With PBEsol ΔSCF on r²SCAN+rVV10 geometries, we obtain for an O atom (in Cl2MoO; bonded to Mo, and to 2 Co of the surface) of the adsorbed product of the step MoO2Cl2 → MoOCl2* + O* on Co(0001) (clean surface) (coverage 1.19 per nm²) (remark: its lab check passed, but had no case like this; the product may have lower forms) a core-level O 1s binding energy (from the Fermi level, calibrated to one measured line) of 530.89 eV.

With HSE06 ΔSCF on r²SCAN+rVV10 geometries, we obtain for an O atom (in Cl3H3HfO4Ta; bonded to H and Ta; donating an H bond to O) of the adsorbed product of the step Ta-O-H* + HfCl4 → Ta-O-HfCl3* + HCl (earlier: TaCl5 binds at O-H and loses Cl as HCl, then H2O replaces the grafted group's Cl with OH, releasing HCl (four times)) on OH-terminated α-cristobalite SiO2(101) bearing 4.9 single Si–OH groups per square nanometer (coverage 0.61 per nm²) (remark: its lab check passed, but had no case like this; the product may have lower forms) a core-level O 1s binding energy (from the vacuum level of the adsorbate-free surface, calibrated to one measured line) of 537.51 eV and a core-level O 1s binding-energy shift (relative to the substrate's own line) of -0.44 eV.

Calculations on the mean line of the regular O atoms inside the amorphous HfO2 in a stack of amorphous HfO2 on amorphous In3GaZn2O8 with HSE06 ΔSCF (remark: one small model of the interface; includes this model's interface dipole) yield a core-level O 1s binding energy (from the valence band maximum of amorphous In3GaZn2O8, calibrated to one measured line) of 527.68 eV.

With r²SCAN ΔSCF on r²SCAN+rVV10 geometries, we obtain for a surface O atom (bonded to 3 Zn, and to N of the adsorbate; 1.7 Å below the adsorbate-free surface's top heavy atom) beside reacted NF3 (split into NO (with O from the slab, on O), F (on In and Zn) and 2 × F (on Ga)) on bare non-crystalline InGaZnO4 (coverage 0.86 per nm²) (remark: its lab check passed, but had no case like this; one small patch, and a learned potential made the glass; other products may be lower; less sure, as electrons probably drifted into a level that the hole pulls down) a core-level O 1s binding energy (from the vacuum level of the adsorbate-free surface, calibrated to one measured line) of 537.67 eV, a core-level O 1s binding-energy shift (relative to the substrate's own line) of 1.63 eV and a final-state (screening) part of the O 1s shift (relative to the substrate's own line) of 0.03 eV.